Computed values

Pb5S3SeTe (#160)
functional: SevenNet-l3i5 (machine-learned potential)
C44: 34.46 GPa
ν (Hill average): 0.293
vL (polycrystal): 3.200 km s⁻¹
polycrystalline shear wave velocity: 1.732 km s⁻¹
ΘD (elastic): 186.8 K

Fe4CrV5 (#123)
functional: SevenNet-l3i5 (machine-learned potential)
C44: 33.71 GPa
ν (Hill average): 0.423
vL (polycrystal): 6.289 km s⁻¹
polycrystalline shear wave velocity: 2.293 km s⁻¹
ΘD (elastic): 335.6 K

GaTi3Mn2S8 (#166)
functional: MACE-MPA-0 (machine-learned potential)
remark: not the ground state
C44: 25.95 GPa
ν (Hill average): 0.332
vL (polycrystal): 5.894 km s⁻¹
polycrystalline shear wave velocity: 2.956 km s⁻¹
ΘD (elastic): 369.9 K

AlPdTi (#194)
functional: PET-OMat-S (machine-learned potential)
C44: 26.37 GPa
ν (Hill average): 0.343
vL (polycrystal): 5.576 km s⁻¹
polycrystalline shear wave velocity: 2.726 km s⁻¹
ΘD (elastic): 366.0 K

Mo4Cr2Nb3 (#164)
functional: DFT (PBEsol)
C44: 114.5 GPa
ν (Hill average): 0.323
vL (polycrystal): 6.246 km s⁻¹
polycrystalline shear wave velocity: 3.192 km s⁻¹
ΘD (elastic): 430.9 K

WC-type ZrSe
functional: PET-OMat-S (machine-learned potential)
C44: 112.0 GPa
ν (Hill average): 0.228
vL (polycrystal): 5.577 km s⁻¹
polycrystalline shear wave velocity: 3.313 km s⁻¹
ΘD (elastic): 400.9 K

ZrTi2C (#194), lattice parameters set to Ti2AlC values
functional: PET-OMat-S (machine-learned potential)
C44: 48.40 GPa
ν (Hill average): 0.362
vL (polycrystal): 6.534 km s⁻¹
polycrystalline shear wave velocity: 3.041 km s⁻¹
ΘD (elastic): 423.1 K

Zr4AgC2Bi (#187)
functional: MACE-MPA-0 (machine-learned potential)
C44: 39.99 GPa
ν (Hill average): 0.320
vL (polycrystal): 4.754 km s⁻¹
polycrystalline shear wave velocity: 2.447 km s⁻¹
ΘD (elastic): 310.2 K

InKCl3 (#146)
functional: PET-MAD-S 1.6+D3(BJ) (machine-learned potential)
C44: 8.66 GPa
ν (Hill average): 0.358
vL (polycrystal): 3.137 km s⁻¹
polycrystalline shear wave velocity: 1.475 km s⁻¹
ΘD (elastic): 158.2 K

In4Te2SeS (R3m)
functional: rVV10
C44: 10.65 GPa
ν (Hill average): 0.292

CsPdO6Br (P312)
functional: SevenNet-l3i5 (machine-learned potential)
C44: 8.02 GPa
ν (Hill average): 0.331
vL (polycrystal): 3.916 km s⁻¹
polycrystalline shear wave velocity: 1.966 km s⁻¹
ΘD (elastic): 252.9 K

Zn3AgPt4 (#139)
functional: SevenNet-l3i5 (machine-learned potential)
C44: 48.28 GPa
ν (Hill average): 0.392
vL (polycrystal): 4.005 km s⁻¹
polycrystalline shear wave velocity: 1.688 km s⁻¹
ΘD (elastic): 229.4 K

In2Al3AuSe8 (#81)
functional: PET-OMat-S (machine-learned potential)
C44: 20.63 GPa
ν (Hill average): 0.262
vL (polycrystal): 3.339 km s⁻¹
polycrystalline shear wave velocity: 1.898 km s⁻¹
ΘD (elastic): 208.8 K

IrRhSn4 (P4/mmm)
functional: PET-OMat-S (machine-learned potential)
C44: 21.12 GPa
ν (Hill average): 0.398
vL (polycrystal): 3.715 km s⁻¹
polycrystalline shear wave velocity: 1.529 km s⁻¹
ΘD (elastic): 183.6 K

Pb2SnSi13 (#111), lattice parameters set to SnGe2Si13 values
functional: DFT (r2SCAN)
C44: 63.51 GPa
ν (Hill average): 0.294
vL (polycrystal): 6.373 km s⁻¹
polycrystalline shear wave velocity: 3.443 km s⁻¹
ΘD (elastic): 413.5 K

RuZr3Hf3Sb2 (#189)
functional: PET-MAD-S 1.6 (machine-learned potential)
C44: 67.16 GPa
ν (Hill average): 0.304
vL (polycrystal): 4.243 km s⁻¹
polycrystalline shear wave velocity: 2.250 km s⁻¹
ΘD (elastic): 269.6 K

LiCu2SbSe4 (I-42m)
functional: MACE-MPA-0 (machine-learned potential)
C44: 13.68 GPa
ν (Hill average): 0.350
vL (polycrystal): 3.411 km s⁻¹
polycrystalline shear wave velocity: 1.638 km s⁻¹
ΘD (elastic): 189.2 K

HgLiTlTe2 (#119)
functional: DFT (r2SCAN)
C44: -0.36 GPa

TaW2Ru (Fm-3m)
functional: DFT (PBEsol)
C44: 123.8 GPa
ν (Hill average): 0.322
vL (polycrystal): 5.088 km s⁻¹
polycrystalline shear wave velocity: 2.607 km s⁻¹
ΘD (elastic): 348.2 K

ScCuOTe (#129)
functional: MACE-MPA-0 (machine-learned potential)
C44: 13.47 GPa
ν (Hill average): 0.330
vL (polycrystal): 4.204 km s⁻¹
polycrystalline shear wave velocity: 2.118 km s⁻¹
ΘD (elastic): 273.5 K

InAuNb (#194), lattice parameters set to NbAuAl values
functional: PET-MAD-S 1.6 (machine-learned potential)
C44: 71.03 GPa
ν (Hill average): 0.334
vL (polycrystal): 4.958 km s⁻¹
polycrystalline shear wave velocity: 2.478 km s⁻¹
ΘD (elastic): 323.8 K

SrGeCl6 (R-3m)
functional: PET-MAD-S 1.6 (machine-learned potential)
C44: 12.64 GPa
ν (Hill average): 0.275
vL (polycrystal): 3.134 km s⁻¹
polycrystalline shear wave velocity: 1.747 km s⁻¹
ΘD (elastic): 187.5 K

Zn2Sr2SiGe (#187)
functional: PET-OMat-S (machine-learned potential)
C44: 30.42 GPa
ν (Hill average): 0.192
vL (polycrystal): 4.500 km s⁻¹
polycrystalline shear wave velocity: 2.778 km s⁻¹
ΘD (elastic): 313.1 K

SrMgSb (I4/mmm)
functional: PET-MAD-S 1.6 (machine-learned potential)
C44: 23.92 GPa
ν (Hill average): 0.220
vL (polycrystal): 4.057 km s⁻¹
polycrystalline shear wave velocity: 2.432 km s⁻¹
ΘD (elastic): 259.3 K

SnMgCl6 (#149)
functional: PET-MAD-S 1.6 (machine-learned potential)
C44: 23.35 GPa
ν (Hill average): 0.250
vL (polycrystal): 4.634 km s⁻¹
polycrystalline shear wave velocity: 2.676 km s⁻¹
ΘD (elastic): 309.9 K

Pt10SnTiP2 (#139)
functional: PET-MAD-S 1.6 (machine-learned potential)
C44: 45.49 GPa
ν (Hill average): 0.364
vL (polycrystal): 4.038 km s⁻¹
polycrystalline shear wave velocity: 1.867 km s⁻¹
ΘD (elastic): 250.9 K

Pb3Hg2S5 (I4/mmm)
functional: DFT (PBEsol)
C44: 18.42 GPa
ν (Hill average): 0.311
vL (polycrystal): 3.415 km s⁻¹
polycrystalline shear wave velocity: 1.787 km s⁻¹
ΘD (elastic): 207.2 K

WPt4Ni3 (I4/mmm)
functional: PET-OMat-S (machine-learned potential)
C44: 110.3 GPa
ν (Hill average): 0.328
vL (polycrystal): 4.524 km s⁻¹
polycrystalline shear wave velocity: 2.289 km s⁻¹
ΘD (elastic): 317.7 K

Pt2CoAl3 (P4/mmm)
functional: MACE-MPA-0 (machine-learned potential)
C44: 75.85 GPa
ν (Hill average): 0.360
vL (polycrystal): 5.170 km s⁻¹
polycrystalline shear wave velocity: 2.415 km s⁻¹
ΘD (elastic): 339.6 K

Zn3MgSeTe3 (#160), lattice parameters set to MgCd3SeTe3 values
functional: PET-MAD-S 1.6+D3(BJ) (machine-learned potential)
C44: 16.36 GPa
ν (Hill average): 0.173
vL (polycrystal): 3.330 km s⁻¹
polycrystalline shear wave velocity: 2.095 km s⁻¹
ΘD (elastic): 215.4 K

BiSb5Te9 (#156), lattice parameters set to InSb5Te9 values
functional: rVV10
C44: 31.85 GPa
ν (Hill average): 0.263

ZnKP (#187)
functional: PET-MAD-S 1.6 (machine-learned potential)
C44: 17.66 GPa
ν (Hill average): 0.213
vL (polycrystal): 5.227 km s⁻¹
polycrystalline shear wave velocity: 3.156 km s⁻¹
ΘD (elastic): 359.8 K